pristine (001) facet of monoclinic-phase WO3, ordered monolayer of the carboxylic acid C7H5F9O2 (R-COOH → RCOO* + H*, R = 1H,1H,2H,2H-perfluorohexyl, H* on a surface anion) by rev-vdW-DF2 (remark: this kind of calculation missed its lab check; at one density or more, protons moved, so the layer isn't quite the equation's product) → packing density with the lowest energy per molecule (out of 1.84 and 3.69) 3.69 molecules/nm²
bare wurtzite ZnO(10-10), ordered monolayer of the amine C12H27N (R-NH2 → RNH2*, R = dodecyl) by rev-vdW-DF2 (remark: this kind of calculation missed its lab check) → packing density with the lowest energy per molecule (out of 2.98, 3.98 and 4.47) 2.98 molecules/nm²